At the r²SCAN with semicore states level, a Ga atom (bonded to 4 O at 1.80 to 1.91 Å) in amorphous-phase InGaZnO4 (defect-free, melt-quenched sample 8) (remark: such values missed their lab check; a learned potential made the glass; the sign means little, as η is near 1) shows a ⁷¹Ga quadrupolar coupling constant C_Q of -17.1 MHz.
According to LAK on r²SCAN geometries, a Ga atom (neighbours O at 1.84, 1.85 and 1.88 Å; H at 1.54 Å; nearest metal Ga at 3.02 Å; 1.54 Å from the defect) at interstitial H (charge -1; as H on metal; nearest metals Ga at 1.5 Å, Zn at 2.5 Å, In at 2.5 Å, Ga at 3.0 Å and Zn at 3.4 Å) in amorphous mixed oxide of indium, gallium and zinc in the atomic proportions 1:3:2 (remark: such values missed their lab check; a learned potential made the glass; usually not the lowest form at this charge) has a ⁷¹Ga quadrupolar coupling constant C_Q of -22.9 MHz and an EFG asymmetry parameter η of 0.54.
At the LAK on r²SCAN geometries level, a Ga atom (bonded to 4 O at 1.81 to 1.89 Å) in amorphous oxide of Ga and Zn in the atomic ratio 5:1 (defect-free, melt-quenched sample 1) (remark: such values missed their lab check; a learned potential made the glass) shows a ⁷¹Ga quadrupolar coupling constant C_Q of 22.9 MHz.
At the r2SCAN level, a Ga atom (bonded to 4 O; 3.02 Å from the defect) at interstitial H (charge -1; as H on metal; nearest metals Ga at 1.5 Å, Ga at 2.9 Å, Ga at 2.9 Å, Ga at 3.0 Å and Ga at 3.0 Å) in amorphous-phase Ga2O3 (remark: such values missed their lab check; a learned potential made the glass; usually not the lowest form at this charge; includes a lasting rearrangement of the glass; the sign means little, as η is near 1) shows a ⁷¹Ga quadrupolar coupling constant C_Q of 8.7 MHz and an EFG asymmetry parameter η of 0.94.